| formula | space group | system | functional | remark | result |
|---|---|---|---|---|---|
| hydrogen interstitial close to the amorphous HfO₂/amorphous InGaZnO₄ interface | - | 1.9 Å inside a-InGaZnO₄ from interface 1, O coordination number 1 (q = +1) and 1 (q = -1) | HSE06 | one site in one model; its depth differs with its charge | M_tot (spin) for charge state +1 0.00 μ_B; nearest-neighbour distance of the H atom (H–O), q = +1 0.967 Å; atomic charge of H in the intrinsic atomic orbital basis, charge state +1 0.38 e |
| gas-phase dissociation GaHMe2 → GaHMe + CH3 | - | - | r²SCAN-D4//ωB97X-D3(BJ) | not checked against measurements | 0 K bond dissociation energy 2.98 eV |
| aqueous cleavage of the B-O bond of B(OH)2-OSi(OH)3 (a cluster model of borosilicate glass) by two HF | - | explicit solvation by 3 extra waters, 1 molar etchant in preassociated form, associative channel | ωB97M-V/SMD//B3LYP-D4 | this method missed its lab check | Gibbs free energy of the product complex relative to the separated reactants at 25 °C -2.4 kJ mol⁻¹ |
| surface reaction Ni(CH₂CHCH₂)(CH₂CHCH)_ads → Ni(CH₂CHCH₂)_ads + CH₂CHCH_ads at the Al/Ni-terminated (110) surface of NiAl | - | - | harmonic transition-state theory on optB88-vdW//rev-vdW-DF2 | the same calculation in rev-vdW-DF2 missed its lab check on barriers; the saddle has no imaginary mode on a rigid slab | log10 of the rate constant of the forward reaction in s⁻¹ at 200 °C 7.6; log10 of the rate constant of the forward reaction in s⁻¹ at 300 °C 8.6; log10 of the rate constant of the forward reaction in s⁻¹ at 400 °C 9.2; log10 of the backward rate constant in site⁻¹ s⁻¹ at 300 °C and unit coverages 8.7 |
| silicon | - | substitutional Pt dopant, charge +1, spin 1/2, about C3v symmetry, nucleus: Si with 3 Si at 2.35 to 2.36 Å and 1 Pt at 2.37 Å, with the most spin | PBEsol on HSE06 geometries | the isotropic part lacks core polarization | ²⁹Si isotropic hyperfine coupling constant -50.0 MHz; anisotropic HF interaction constant b for ²⁹Si (defined by A∥ = a + 2b) -22.0 MHz |
| amorphous SiO2 with 2.1 OSiMe3 and 2.1 OH per nm² | - | O atom (in O4Ru; bonded to Ru, and to Si of the surface) of reacted RuO4 (turned into CH3O4Ru (with CH3 from the slab, on Si)), coverage 0.69 per nm² | r²SCAN ΔSCF on r²SCAN+rVV10 geometries | its lab check passed, but had no case like this; one small patch, and a learned potential made the glass; the surface is metastable, as it has a lower form; other products may be lower | O 1s binding energy (referenced to the vacuum level of the adsorbate-free surface, calibrated to one measured line) 536.39 eV; oxygen 1s core-electron binding energy shift (ΔCEBE) from the same level in the substrate -1.19 eV; O 1s BE shift from the substrate line (initial-state part only) -0.22 eV; final-state relaxation term in BE(O 1s) − BE(substrate O 1s) -0.97 eV |
| neutral loss of H₂O on electron ionization of gaseous InH(OH₂) (products: InH⁺ + H₂O + 2 e⁻) | - | - | r²SCAN-D4//ωB97X-D3(BJ) | not checked against measurements | thermochemical threshold at 0 K 8.19 eV |
| hydrogen-covered (0001) face of 4H-SiC with bilayer-height steps | - | band of the C-H stretch of CH bonded to three Si (2 modes per cell) at the reacting site before the step H* + H* → H2(g) (at two neighbouring atoms of a step's edge (C-H and C-H); with very narrow terraces), supercell cross-section 2.6 nm² | rev-vdW-DF2 | - | ⟨d⟩ of the stretching bonds 1.109 Å |
| dissociation of adsorbed cyclo[C(CH₂CH₃)(O)CCCHCH] into cyclo[C(CH₂CH₃)(O)CCCCH]* and H* on Ru(101̄5) | - | - | harmonic transition-state theory on RPBE//rev-vdW-DF2 | - | log10 of the rate constant of the forward reaction in s⁻¹ at 200 °C 6.1; log10 of the rate constant of the forward reaction in s⁻¹ at 300 °C 7.3; log10 of the rate constant of the forward reaction in s⁻¹ at 400 °C 8.2; log10 of the backward rate constant in site⁻¹ s⁻¹ at 300 °C and unit coverages 6.7 |
| LaAg2Si2 | I4/mmm | r2SCAN structure | PBEsol + Boltzmann transport with a constant relaxation time | the same calculation in r2SCAN missed its lab check on Hall coefficients for a constant mean free path | 295 K ordinary Hall coeff. (low field, B along a, − for electrons, + for holes) 2.28 ×10⁻¹⁰ m³/C; normal Hall coefficient at 295 K in a weak magnetic field parallel to c (negative for n-type conduction) 0.406 ×10⁻¹⁰ m³/C; 295 K ordinary Hall coeff. (low field, avg. over directions, − for electrons, + for holes) 1.66 ×10⁻¹⁰ m³/C |
| neutral loss of SH on electron ionization of gaseous Nb(SH)₂ (products: Nb(SH)⁺ + SH + 2 e⁻) | - | - | B2GP-PLYP-D3(BJ)//ωB97X-D3(BJ) | not checked against measurements | thermochemical threshold at 0 K 10.72 eV |
| NSi₂H₆⁻ loss from InCl₂(NSi₂H₆)⁻ to form InCl₂ in the gas phase | - | - | ωB97M-V//ωB97X-D3(BJ) | not checked against measurements | 0 K dissociation energy 2.53 eV |
| beta-silicon nitride | P6₃/m, hexagonal | interstitial O atom, minimum-energy configuration at every charge state | DD-r²SCAN | not checked against measurements | charge-state +1 relaxation volume, Fermi level pinned to the valence band edge 10.3 Å³; ΔV_rel (q = +1, E_F = E_C) 12.6 Å³ |
| thermal atomic layer deposition of WSi₂ from WOCl₄, followed by SiCl₄ and then H₂, on the Si-terminated (112) surface of tetragonal WSi₂ | - | doses: 10 Pa for 2 s then 100 Pa for 10 s then 100 Pa for 10 s, with 5 s purges | a mean-field microkinetic model on r²SCAN+rVV10//rev-vdW-DF2 (worse than guessing on published processes) | this model missed its lab check; some by-products' volatility is assumed; saturation is unsure, as dense layers rebuild the surface; no growth of WSi2, with solid SiO2 favoured; that may be false, as this functional puts deposition too far uphill; not yet steady | net Si growth per cycle at 100 °C 0.00 atoms/nm²; net W growth per cycle at 100 °C 0.00 atoms/nm²; net Si growth per cycle at 200 °C -0.0052 atoms/nm²; net W growth per cycle at 200 °C 0.00 atoms/nm²; net Si growth per cycle at 300 °C -0.057 atoms/nm²; net W growth per cycle at 300 °C 0.00 atoms/nm² |
| amorphous InGaZnO4 with 6.9 OH per nm² | - | surface O atom (bonded to H and Ga, and to Hf of the adsorbate; 0.7 Å below the adsorbate-free surface's top heavy atom) beside intact adsorbed HfCl4, coverage 0.86 per nm² | HSE06 ΔSCF on r²SCAN+rVV10 geometries | its lab check passed, but had no case like this; one small patch, and a learned potential made the glass; the surface is metastable, as it has a lower form; a bond of the surface opens | O 1s binding energy (referenced to the vacuum level of the adsorbate-free surface, calibrated to one measured line) 536.85 eV; oxygen 1s core-electron binding energy shift (ΔCEBE) from the same level in the substrate 2.31 eV |
| gaseous Ti(SH)3 | - | name: tris(sulfanyl)titanium | CCSD(T)//ωB97X-D3(BJ) | not checked against measurements | vertical electron affinity 1.34 eV; AEA 1.75 eV; VDE (anion) 2.12 eV |